MgO in Fm-3m, Ga on Mg's site next to Ga on Mg's site, charge -1, spin 1/2, about C2h symmetry, nucleus: Mg with 6 O at 2.07 to 2.12 Å, 4.23 Å from the atom with the most spin, mean of 2 alike by HSE06 (remark: this charge is never the stable one; the isotropic part lacks core polarization) → isotropic part of the ²⁵Mg hyperfine tensor -2.48 MHz, anisotropic ²⁵Mg hyperfine coupling constant b (A∥ = a + 2b) -0.19 MHz
rutile TiO2 in P42/mnm, Mg on Ti's site next to Mg on Ti's site, charge -1, spin 1/2, about C1 symmetry, nucleus: Mg with 6 O at 1.98 to 2.25 Å, part of the defect, 2.96 Å from the atom with the most spin by r2SCAN on HSE06 geometries (remark: this charge is never the stable one; the isotropic part lacks core polarization) → isotropic part of the ²⁵Mg hyperfine tensor -0.53 MHz, anisotropic ²⁵Mg hyperfine coupling constant b (A∥ = a + 2b) -0.51 MHz